{"compound": "Sc6GeC2S3", "space_group": "C2/m", "method": "r²SCAN", "imaginary part of the dielectric constant due to interband transitions at 0.5 eV": 7.4, "imaginary part of the dielectric constant due to interband transitions at 0.75 eV": 7.2, "imaginary part of the dielectric constant due to interband transitions at 1 eV": 8.7, "imaginary part of the dielectric constant due to interband transitions at 1.25 eV": 10, "imaginary part of the dielectric constant due to interband transitions at 1.5 eV": 10, "imaginary part of the dielectric constant due to interband transitions at 2 eV": 10}